Simulation summary

At the PBE level, TaTiO4 (Cmmm) shows an a of 6.674 angstrom, a lattice parameter b of 6.811 angstrom, a length of lattice vector c of 3.021 angstrom, a calculated density of 7.083 g/cc, an average nearest-neighbor distance of 2.017 angstrom and a shortest interatomic distance of 2.010 angstrom.

According to PBE+D3(BJ), neutral antisite As on the Sb sublattice (site 2 of 2) in ordered GaAs₀.₂₅Sb₀.₇₅ (Amm2, orthorhombic) (relative to the pure elements, supercell of 32 atoms) (remark: doubtful: it includes the strain energy of another functional's geometry) has an E_f of -0.2 eV.

At the r²SCAN level, Y2ScGaN4 (C2/m) shows a me* of 0.32 m₀.

At the r²SCAN level, NaLi₃Nb₄O₁₂ (C2, monoclinic) (remark: doubtful) shows an orientationally averaged effective hole mass (harmonic average) of 3.098 m₀.

At the rev-vdW-DF2 level, P replacing Se in ordered GaTe₀.₅Se₀.₅ (R3m, rhombohedral) (ε_biaxial = -1.2%, strain plane (0001) in the ordered-cell basis, doping level 1/7) shows a ΔE_sub of 1.2 eV.

At the PBE level, the (100) facet of NbW₂ (I4/mmm, tetragonal) (8.0 Å thick film) shows an average nearest-neighbor distance of 2.669 angstrom, a film thickness (nucleus to nucleus) of 6.551 angstrom and a shortest interatomic distance of 2.552 angstrom.

At the PBEsol level, the (112̄0) facet of delta-tungsten mononitride (P6̄m2, hexagonal) (14.2 Å thick film) shows a work function φ of 4.6 eV. As measured, WN (phase not stated) has a work function of 5 eV.

At the PBEsol level, the (101̄0) facet of wurtzite tin carbide (P6₃mc, hexagonal) (6.1 Å thick hydrogen-passivated film) shows a theoretical energy gap of 2.3 eV.

According to PET-OMat-S (machine-learned potential), a neutral N-on-Al antisite in InAlN2 (P3m1) (36-atom cell, from the pure elements) has an E_f of 7.2 eV.

At the PBE level, a neutral Ge self-interstitial in ordered Ge₀.₃₇₅Si₀.₆₂₅ (P3m1, trigonal) (Si-rich case, periodic cell with 32 atoms) shows an E_f of 2.8 eV.

According to optB88-vdW, a sheet of 2H-TaS2 (P63/mmc) (3 layers) has a DOS within ~0.2 eV of EF of 0.764 states/eV per atom.

According to r²SCAN, Li replacing Pd in L10 PdAu (substitution level 1/16) (remark: doubtful: it includes the strain energy of another functional's geometry) has a ΔE_sub of -1.4 eV.

At the PBE+D4 level, the (101̄0) facet of hexagonal gallium nitride (11.2 Å thick film) (remark: doubtful: it includes the strain energy of another functional's geometry) shows a surface formation energy of 2.0 J/m².

At the PBE+D3 level, the (112̄0) facet of ordered CdS₀.₂Te₀.₈ (R3m, rhombohedral) (9.0 Å thick film) shows a valence band maximum below the vacuum level of 5.3 eV.

According to LDA, Ag (Fm-3m) has a DOS within ~0.4 eV of EF of 0.283 states/eV per atom.

At the PBEsol level, the (101) surface of L10 NiFe (P4/mmm) (8.1 Å film) shows a DOS within ~0.2 eV of EF of 0.910 states/eV per atom, a spin polarization P close to the Fermi level of -62.02 % and a highest spin magnetic moment among all atomic sites of 2.759 μ_B.

According to LDA, wurtzite zinc oxide has a theoretical energy gap of 0.7 eV. Measurements on it find a band gap of 3.37 eV (wurtzite).

According to LDA, a neutral Se vacancy (site 2 of 3) in WMoSe3Te (P3m1) (24-atom cell) has a theoretical widest gap in the density of states around EF of 0.206 eV and a theoretical energy separation between the highest filled and lowest empty states of 0.206 eV.

According to PET-OMat-S (machine-learned potential), CuAg₂TaSe₄ (P4̄2m, tetragonal) has a G_VRH of 13.06 GPa, a VRH Young's modulus of 33.50 GPa and a highest Γ-point phonon frequency of the simulation cell of 250.7 cm^-1.

At the PBEsol level, L12 Pt₃Pb shows a DOS within ~0.4 eV of EF of 0.318 states/eV per atom.

According to LDA, a (110) film of CuZnO2 (about 8 Å thick ({110} on the underlying tetragonal axes)) has a valence band maximum below the vacuum level of 5.1 eV.

According to LDA, Co replacing Cu (site 3 of 3) in eta2-AlCu (C2/m, monoclinic) (substitution level 1/15) has an a of 11.83 angstrom, a lattice parameter b of 4.007 angstrom, a length of lattice vector c of 6.731 angstrom, a mean distance between the dopant and its 11 nearest neighbours of 2.505 angstrom and a relative change in mean atomic volume of -0.644 %.

According to PW91, a two-dimensional crystal of In₂AlGaSe₂Te₂ (remark: doubtful) has an electron affinity (EA) of 4.6 eV.

According to PET-MAD-S 1.6+D3(BJ) (machine-learned potential), RbAgB₂F₈ (Amm2, orthorhombic) has a mean atomic volume of 15 Å³/atom.

At the PBE0@PBE level, the (100) facet of sodium aurate (NaAuO₂) (C2/m, monoclinic) (6.0 Å thick film) shows an electron affinity (EA) of 3.8 eV.

At the PBEsol+D3(BJ) level, a (110) film of KCl (about 9 Å thick, with Cs for the outermost K) shows a theoretical energy gap of 4.0 eV.

At the rSCAN level, the (001) surface of InGaBi2 (P42/nmc) (9.9 Å film) (remark: doubtful: it includes the strain energy of another functional's geometry) shows a surface formation energy of 0.1 J/m².

At the LDA level, Ti₂NbN₃ (P3̄m1, trigonal) shows a DOS within ~0.2 eV of EF of 0.428 states/eV per atom.

At the PET-OMat-S (machine-learned potential) level, a neutral Zr vacancy in orthorhombic perovskite barium zirconium sulfide (relative to the pure elements, supercell of 40 atoms) shows an E_f of 6.7 eV.

According to PBEsol, the (101̄0) facet of ordered Ta₀.₅Nb₀.₅N (P3̄m1, trigonal) (7.5 Å thick film) has an average nearest-neighbor distance of 2.144 angstrom, a film thickness (nucleus to nucleus) of 6.257 angstrom and a shortest interatomic distance of 2.082 angstrom.

At the HSE06@PBE level, the (0001) facet of beta-germanium nitride (6.2 Å thick film) shows an electron affinity (EA) of 4.8 eV.

At the PBE level, Sb replacing Sn in CFTS (Cu₂FeSnS₄) (Fmm2, orthorhombic) (substitution level 1/4) shows a ΔE_sub of 0.9 eV.